formula; symmetry; case; functional; remark; result
CrSeS; P3m1, no. 156; on the lattice of VSeS; PBEsol+DMFT; -; calculated band gap 0.00 eV
GaInHf4N2; P-6m2, no. 187; -; DFT (PBEsol); -; volume 15.7 Å³ per atom
GaAlSSe2; Cc, no. 9; -; WC; doubtful: it includes the strain energy of another functional's geometry; formation energy -0.76 eV per atom
Y5Mo2S12; C2/m; -; BEEF-vdW; doubtful: it includes the strain energy of another functional's geometry; formation energy -1.58 eV per atom
Mn3CoFe6Ni6; I4mm; +3% uniaxial strain along [001]; MACE-MPA-0 (machine-learned potential); -; "energy relative to the unstrained cell 4.569 meV/atom; uniaxial stress, positive in tension 4.360 GPa"
AuRh3; Pm-3m, no. 221; -; DFT (PBEsol); -; "density 14.64 g/cm³; mean distance to the nearest neighbour 2.727 Å; lattice constant a 3.856 Å; mean distance from the Rh site to its 12 nearest neighbours 2.727 Å"
ScBiO4; Cmmm; +0.5% biaxial strain in the (010) plane; HSE06 hybrid DFT; -; "longest distance from O to its first shell of neighbours 2.138 Å; strain normal to the (010) plane -0.208 %"
PtNi4Al5; P4/m; -; DFT (PBEsol); -; formation energy -0.73 eV per atom
Cd7S5SeTe; R3m; -; r2SCAN meta-GGA; -; formation energy -0.73 eV per atom
La2GeBr2; P-3m1, no. 164; -; PET-OMAD-S+D3(BJ) (machine-learned potential); doubtful: it relaxed to a cell whose proportions differ from the given one's by over 8%; volume 30.0 Å³ per atom
MnBa2P2O8; C2/m, no. 12; -; PBEsol+SOC; -; "largest spin moment on one atom 4.452 μB; largest orbital moment on one atom, in size 0.001 μB"
CdSn4S4Te; I4/m, no. 87; on the lattice of Pb4CdS4Te; DFT (PBEsol); -; density of states within about 0.2 eV of the Fermi level 0.043 states/eV per atom